{"compound": "La3NiAl3Ge2", "space_group": "P-62m", "method": "r²SCAN", "average Bader volume of La [Å³]": 22.6, "average Bader volume of Ni [Å³]": 21.4, "average Bader volume of Al [Å³]": 18.0, "average Bader volume of Ge [Å³]": 28.7}
{"compound": "C₂CaIrRu", "space_group": "I4̄m2", "method": "r²SCAN", "average Bader volume of Ca [Å³]": 13.6, "average Bader volume of Ru [Å³]": 15.1, "average Bader volume of Ir [Å³]": 17.2, "average Bader volume of C [Å³]": 12.6}
{"compound": "BCT-OZn", "method": "r²SCAN", "average Bader volume of Zn [Å³]": 10.9, "average Bader volume of O [Å³]": 13.7}
{"compound": "Eu₂OP₂Sr₂", "space_group": "I4/mmm", "method": "r2SCAN+rVV10", "average Bader volume of Sr [Å³]": 21.2, "average Bader volume of Eu [Å³]": 18.8, "average Bader volume of P [Å³]": 40.8, "average Bader volume of O [Å³]": 13.4}
{"compound": "GaTe₂Y₃", "space_group": "Immm", "method": "r2SCAN+rVV10", "average Bader volume of Y [Å³]": 17.2, "average Bader volume of Ga [Å³]": 36.8, "average Bader volume of Te [Å³]": 39.9}
{"compound": "AuNaPbS₂", "space_group": "P2/c", "method": "r2SCAN+rVV10", "average Bader volume of Na [Å³]": 9.0, "average Bader volume of Pb [Å³]": 25.8, "average Bader volume of Au [Å³]": 28.9, "average Bader volume of S [Å³]": 29.2}
{"compound": "Ba2PbUO6", "space_group": "Fm-3m", "method": "r²SCAN", "average Bader volume of Ba [Å³]": 26.4, "average Bader volume of Pb [Å³]": 18.9, "average Bader volume of U [Å³]": 13.8, "average Bader volume of O [Å³]": 15.8}
{"compound": "Cd₂Cl₂HgO₂", "space_group": "C2/m", "method": "r²SCAN", "average Bader volume of Hg [Å³]": 24.8, "average Bader volume of Cd [Å³]": 15.4, "average Bader volume of O [Å³]": 14.1, "average Bader volume of Cl [Å³]": 27.3}
{"compound": "AlGa₂Mg₈", "space_group": "Immm", "method": "r²SCAN", "average Bader volume of Mg [Å³]": 8.6, "average Bader volume of Ga [Å³]": 49.3, "average Bader volume of Al [Å³]": 58.6}
{"compound": "Co₂F₆Ni", "space_group": "P4₂/mnm", "method": "r2SCAN+U", "average Bader volume of Ni [Å³]": 8.8, "average Bader volume of Co [Å³]": 9.2, "average Bader volume of F [Å³]": 12.7}
{"compound": "AsCaO₆Sb", "space_group": "P3̄1c", "method": "r²SCAN", "average Bader volume of Ca [Å³]": 12.3, "average Bader volume of Sb [Å³]": 9.1, "average Bader volume of As [Å³]": 5.9, "average Bader volume of O [Å³]": 14.1}
{"compound": "Zr2InC MAX phase", "space_group": "P63/mmc", "method": "r²SCAN", "average Bader volume of Zr [Å³]": 14.6, "average Bader volume of In [Å³]": 29.3, "average Bader volume of C [Å³]": 15.0}